{"formula": "alpha-Co", "sg": "P63/mmc, #194", "case": "(0001) face, 6.0 Å thin film", "xc": "DFT-PBEsol", "total magnetic moment per atom [μB per atom]": 1.62}
{"formula": "Tl2MnSnTe4", "sg": "I-42m", "case": "(100) surface, 4.2 Å film", "xc": "DFT-r2SCAN", "remark": "not the ground state", "total magnetic moment per atom [μB per atom]": 0.62}
{"formula": "L12-ordered Fe3Pt", "xc": "DFT-HSE06", "total magnetic moment per atom [μB per atom]": 2.43, "measured": "saturation moment per atom 2.2 μB (Cu3Au (L1_2) type, ordered, extrapolated to 0 K, magnetization)"}
{"formula": "KHoS2", "sg": "R-3m, #166", "xc": "DFT-PBEsol", "remark": "not the ground state", "total magnetic moment per atom [μB per atom]": 1.00}
{"formula": "IrNiPd4", "sg": "Amm2, #38", "xc": "DFT-PBEsol", "total magnetic moment per atom [μB per atom]": 0.32}
{"formula": "Ni5Cu", "sg": "P4/mmm, #123", "case": "(110) face, 5.2 Å thin film", "xc": "DFT-PBEsol", "remark": "doubtful", "total magnetic moment per atom [μB per atom]": 0.58}
{"formula": "NbCo2", "sg": "P63/mmc", "xc": "DFT-PBEsol", "total magnetic moment per atom [μB per atom]": 0.26}
{"formula": "CuO2Br", "sg": "R-3m, #166", "case": "(11-20) face, 4.7 Å thin film", "xc": "HISS", "total magnetic moment per atom [μB per atom]": 0.33}
{"formula": "HfTiV2O8", "sg": "Cmmm, #65", "xc": "DFT-r2SCAN", "total magnetic moment per atom [μB per atom]": 0.17}
{"formula": "MnCo4Al3", "sg": "R-3m, #166", "xc": "HISS", "total magnetic moment per atom [μB per atom]": 1.04}
{"formula": "Sr2FeNbO6", "sg": "P21/c, #14", "case": "(010) face, 5.6 Å thin film", "xc": "DFT-r2SCAN", "remark": "not the ground state", "total magnetic moment per atom [μB per atom]": 0.50}
{"formula": "KIrF6", "sg": "R-3m, #166", "case": "(11-20) face, 15.2 Å thin film", "xc": "r2SCAN+rVV10", "total magnetic moment per atom [μB per atom]": 0.25}
{"formula": "Mn2Ag2AlS6", "case": "(010)-cut slab, approximately 10 Å thick, indexed in the ordered unit cell, with Te on the outermost S sites", "xc": "DFT-r2SCAN", "total magnetic moment per atom [μB per atom]": 0.45}
{"formula": "Co4PdNi", "sg": "P3m1, #156", "case": "(11-20) face, 7.6 Å thin film", "xc": "SOGGA", "total magnetic moment per atom [μB per atom]": 1.32}
{"formula": "BaSr8Ca4", "case": "(100) film, about 7 Å thick (on the ordered crystal's own axes), with Eu for the outermost Ca", "xc": "DFT-r2SCAN", "total magnetic moment per atom [μB per atom]": 1.30}
{"formula": "AgMnSe2", "sg": "R3m, #160", "case": "(11-20) face, 7.3 Å thin film", "xc": "optPBE-vdW", "remark": "not the ground state", "total magnetic moment per atom [μB per atom]": 1.00}
{"formula": "Sr2CoTcO6", "sg": "I4/m", "case": "(100) surface, 5.5 Å film", "xc": "HISS", "remark": "not the ground state", "total magnetic moment per atom [μB per atom]": 0.20}
{"formula": "CoPt2Cu", "sg": "I4/mmm, #139", "case": "(100) face, 5.7 Å thin film", "xc": "vdW-DF-C09", "total magnetic moment per atom [μB per atom]": 0.68}
{"formula": "Mn4PdNi5", "sg": "Pmmm", "xc": "WC", "total magnetic moment per atom [μB per atom]": 1.68}
{"formula": "CoPtCu4", "sg": "P-3m1, #164", "case": "(10-10) face, 13.5 Å thin film", "xc": "DFT-HSE06", "total magnetic moment per atom [μB per atom]": 0.33}
{"formula": "Nb7Fe6 mu phase", "case": "(10-11) face, 12.6 Å thin film", "xc": "N12", "total magnetic moment per atom [μB per atom]": 0.70}
{"formula": "UCuPO", "sg": "P4/nmm, #129", "case": "(100) face, 5.6 Å thin film", "xc": "DFT-r2SCAN", "total magnetic moment per atom [μB per atom]": 0.51}
{"formula": "Sc2V2O7", "sg": "C2/m, #12", "case": "(010) face, 13.3 Å thin film", "xc": "mTASK", "total magnetic moment per atom [μB per atom]": 0.18}
{"formula": "NiV2O6", "sg": "Amm2", "case": "(010) surface, 10.7 Å film", "xc": "DFT-PBEsol", "total magnetic moment per atom [μB per atom]": 0.22}